Computed values

Compound; Space group; System; Theory; Interatomic distance for the most elongated Mo–Mo neighbor pair under 15% tensile strain [Å]; Interatomic distance for the most elongated Mo–Mo neighbor pair under 18% tensile strain [Å]
molybdenum (Mo); No. 229; uniaxial strain ε_zz, z ⊥ (110), ε_xx = ε_yy = ε_xy = 0; r²SCAN; 3.008; 3.065